Simulation summary

monoclinic O₂Zr (space group P2₁/c), (N_O–Ta_Zr) defect complex, charge state +1, total spin 1/2, O site with CN = 3 (avg. O–Zr 2.09 Å), point group ≈ C1 by PBEsol on HSE06 geometries (remark: this charge is never the stable one) => net spin on all the N atoms 0.74 electrons, net spin on all the O atoms 0.27 electrons, net spin on all the Ta atoms -0.01 electrons, net spin on all the Zr atoms 0.00 electrons
beta-Si3N4 (space group P63/m), Nb on Si's site, charge -1, spin 1, about Cs symmetry by HSE06 => net spin on all the N atoms 0.42 electrons, net spin on all the Nb atoms 1.38 electrons, net spin on all the Si atoms 0.20 electrons